Simulation summary

Calculations on MgCuO2 (Cmme, no. 67) (-3% uniaxial strain along [010]) with PBEsol yield a lowest optical phonon frequency at Γ (imaginary shown as negative) of 135.2 cm^-1.
Calculations on AgAuSn8 (C222) (+1% biaxial strain in the (100) plane) with r²SCAN yield a lowest optical phonon frequency at Γ (imaginary shown as negative) of 28.97 cm^-1.